{"formula": "orthorhombic Sr2Al6O11", "sg": "Pnnm", "xc": "r2SCAN0, of the electrons alone, at long wavelengths", "refractive index anisotropy (Δn)": 0.008, "refractive index": 1.654}
{"formula": "triclinic AsTeS2", "sg": "P1", "xc": "r2SCAN, of the electrons alone, at long wavelengths", "refractive index anisotropy (Δn)": 0.355, "refractive index": 2.476}
{"formula": "rhombohedral In4SnS8", "sg": "R3m", "xc": "HSEsol, of the electrons alone, at long wavelengths", "refractive index anisotropy (Δn)": 0.044, "refractive index": 2.513}
{"formula": "orthorhombic MgZn2S3", "sg": "Cmc2_1", "xc": "r2SCAN, of the electrons alone, at long wavelengths", "refractive index anisotropy (Δn)": 0.026, "refractive index": 2.183}
{"formula": "YCrGeO5", "sg": "Pbam", "xc": "HSE06, on the structure from r2SCAN+U, of the electrons alone, at long wavelengths", "refractive index anisotropy (Δn)": 0.083, "refractive index": 2.010}
{"formula": "tetragonal Li2CdTiO4", "sg": "I-42m", "xc": "r2SCANh, of the electrons alone, at long wavelengths", "refractive index anisotropy (Δn)": 0.111, "refractive index": 1.868}
{"formula": "pyrochlore Nd2Sn2O7", "xc": "r2SCAN, of the electrons alone, at long wavelengths", "refractive index anisotropy (Δn)": 0.000, "refractive index": 2.039}
{"formula": "B1 RbF", "xc": "r2SCAN0, of the electrons alone, at long wavelengths", "refractive index anisotropy (Δn)": 0.000, "refractive index": 1.404, "measured": "refractive index = 1.396 (at 589 nm, 298 K)"}